First-principles data

clean (0001) face of Al2O3 in the alpha phase, surface Al atom (bonded to 5 O; 1.6 Å below the adsorbate-free surface's top heavy atom; one of 2 alike) beside intact adsorbed WOCl4, coverage 0.73 per nm² | r²SCAN+rVV10 (remark: partly dissociated, with a bond stretched by over 18%; at best metastable, as a reacted form is lower; a bond of the surface opens) | length of the shortest aluminum–oxygen bond: 1.78 Å | Al-O bond length (max): 1.87 Å
wurtzite AlN with Y on 33.3% of the cation sites, (0001) film at -1% biaxial strain, one quasi-random Al32Y16N48 cell, lowest unconstrained path found for polarization reversal in 48 formula units | HSE06 on r²SCAN+rVV10 geometries (remark: not checked against measurements) | transition-state energy for polarization switching, relative to the initial polar state: 17.5 meV per formula unit
short-circuited W(110)/Hf0.5Zr0.5O2(001)/W(110) capacitor with a polar Pca2_1 film, 8 cation planes thick, ordered alloy, bcc W strained to fit the film, abrupt single-domain model, polarization counted from cubic fluorite, with Pt in place of the metal of the electrode's first plane at its top interface, polarized away from the top interface | LDA on r²SCAN+rVV10 geometries (remark: the same calculation in HSE06 missed its lab check; an electrode reconstructed) | n-type Schottky barrier with polarisation pointing away from the interface: 1.92 eV | E_C − E_F at the interface that the polarisation points towards: 1.72 eV | hole barrier height for polarization directed away from the interface: 2.05 eV | hole Schottky barrier height with polarization pointing toward the interface: 2.26 eV
hydroxylated monoclinic ZrO2(-111) surface (4.5 bridging OH/nm²), surface O atom (bonded to H and Zr; accepting an H bond from O; 0.4 Å above the adsorbate-free surface's top heavy atom) beside reacted dicobalt hexacarbonyl tert-butylacetylene (rearranged), coverage 0.75 per nm² | r²SCAN ΔSCF on r²SCAN+rVV10 geometries (remark: its lab check passed, but had no case like this; other products may be lower) | O 1s binding energy (referenced to the vacuum level of the adsorbate-free surface, calibrated to one measured line): 535.23 eV | ΔBE(O 1s) vs. the substrate peak: 0.57 eV | O 1s CLS in the initial-state approximation, relative to the substrate peak: -0.39 eV | relaxation contribution to the O 1s chemical shift with respect to the substrate peak: 0.96 eV
amorphous SiO2 with 1.4 free OH per nm², etch step (*O)SiF3 + HF(g) + HF(g) → *OH + HF(g) + SiF4(g) (HF breaking the last Si-O back bond, with a second HF as the proton's relay; once the site has reacted with 2 HF), at the Si that starts bonded to F at 1.56, F at 1.57, F at 1.58 and O at 1.59 Å, whose 1.59 Å bond breaks, 1.45 nm² cell | HSE06-D3(BJ)//r²SCAN+rVV10 (remark: not checked against measurements; one patch of a glass that a learned potential made; one site of one small amorphous model; the surface is metastable, as it has a lower form) | coadsorption energy E_coads of both reactant molecules (negative = bound): -1.13 eV | E(separated products) − E(separated reactants): 0.11 eV | adsorbed product complex energy with respect to the isolated reactants: -0.76 eV | E(both gaseous products desorbed) − E(both adsorbed): 0.87 eV
Si (Fd-3m, cubic), W_Si at the 90° Shockley partial, Burgers vector 1/6⟨112⟩, line along ⟨110⟩, glide plane (111), core structure: glide set, with the double-period reconstruction, one defect per 15.4 Å of line | dielectric-dependent r²SCAN hybrid on r²SCAN geometries (remark: the same calculation in r2SCAN missed its lab check) | defect–dislocation interaction energy at E_F = E_g/2 above the VBM, attraction counted as positive, charge -1 at the core and 0 in bulk: 0.80 eV
ordered Hf0.5Zr0.5O2 (Pc, monoclinic), Zr-site La neighboring Hf-site Sr, polar orthorhombic phase, Hf and Zr in alternate (001) planes, charge 0, spin 1/2, about C1 symmetry, nucleus: Zr with 7 O at 2.11 to 2.19 Å, 2.14 Å from the atom with the most spin | PBEsol on HSE06 geometries (remark: the defect's images may have set the spin's place; the isotropic part is numerically unsure by about 3 MHz; the isotropic part lacks core polarization) | isotropic component of the ⁹¹Zr hyperfine tensor: 7.60 MHz
AlH(CH3)2 on NiAl(110) (Al/Ni termination) precovered by 1-dimethylamino-2-propoxide at 2.4 per nm², 1.64 nm² cell, dmap: 1-dimethylamino-2-propoxide | RPBE//rev-vdW-DF2 (remark: the same calculation in rev-vdW-DF2 missed its lab check on clean surfaces; the layer rearranges into a higher form than its reference, and a lower one may exist; an adsorbed state may be short-lived; the layer has a lower arrangement that the search missed) | E_ads (negative if bound): -0.48 eV
amorphous 4:1:1 indium-gallium-zinc oxide, O atom (bonded to 1 In, 2 Ga and 1 Zn at 1.88 to 2.27 Å), defect-free, quenched sample 7 | r2SCAN (remark: such values missed their lab check; a learned potential made the glass) | ¹⁷O quadrupolar coupling constant C_Q: -3.11 MHz | EFG tensor asymmetry: 0.20
BN (F-43m, cubic), boron recoil atom, bonded to 4 N, 184-atom cell at 0 K, kicked about 3° off [100], 53° from pointing at a bonded neighbour, on a line that passes 0.2 Å from the B atom 3.6 Å ahead, one trajectory after a recoil of 35.7 eV | r²SCAN molecular dynamics | time of maximum potential energy: 40.3 fs | PKA displacement at the potential energy maximum: 3.14 Å | shortest B-B interatomic distance in the supercell during the trajectory: 1.19 Å | minimum B–N distance reached in the cell: 1.21 Å | shortest N-N interatomic distance in the supercell during the trajectory: 2.24 Å
amorphous InZnO_x (In/Zn = 2/1), O atom (neighbours In at 2.15 Å (which has 6 O), In at 2.16 Å (5 O), In at 2.22 Å (6 O), Zn at 2.39 Å (5 O)), defect-free, quenched sample 5, 1 eV broadening, energy scale calibrated to ZnO's measured peak | LAK with a full core hole on r²SCAN geometries (remark: such values missed their lab check; a learned potential made the glass) | O K-edge onset energy (σ = 0.25 Mb): 531.05 eV | normalized first moment of the O K-edge XAS spectrum over 528–548 eV: 538.08 eV | position of the 1st of 3 absorption peaks at the O K edge: 533.0 eV | O K-edge XAS peak position (peak 2 of 3): 537.9 eV | O K-edge XAS peak energy E_peak (3rd of 3): 544.2 eV
TiAl3 (I4/mmm, tetragonal), migration of the P interstitial, on the way P takes a site of Al and pushes that atom out, in the fastest direction, along [001], under 1 bar of P2, as if the solution stayed dilute and no compound formed | r²SCAN+rVV10 + harmonic transition-state theory on rescaled r²SCAN geometries and vibrations (remark: not checked against measurements) | base-10 logarithm of the permeability in atoms per meter per second at 100 °C: -6.2 | base-10 logarithm of the permeability in atoms per meter per second at 400 °C: 4.8 | base-10 logarithm of the permeability in atoms per meter per second at 800 °C: 9.9